Computed values

aqueous oxidation of the Si-As bond of SiH2(OH)-AsH2 (a cluster model of arsenic-doped silicon) by H2SO5, 1 mol dm⁻³ preassociated etchant, 3 further water molecules treated explicitly, oxidation in more than one elementary step
functional: ωB97M-V/SMD//B3LYP-D4
remark: this method missed its lab check; the change with temperature is unreliable; B3LYP-D4 and ωB97M-V disagree, so the saddle may be misplaced
Gibbs energy barrier at 80 °C (largest rise from the reactants or any minimum reached first): 99.1 kJ/mol
log10 of the Eyring rate per bond in s⁻¹ (80 °C, 1 mol/L of preassociated etchant): -1.8
Gibbs energy barrier at 130 °C (largest rise from the reactants or any minimum reached first): 108.0 kJ/mol
log10 of the Eyring rate per bond in s⁻¹ (130 °C, 1 mol/L of preassociated etchant): -1.1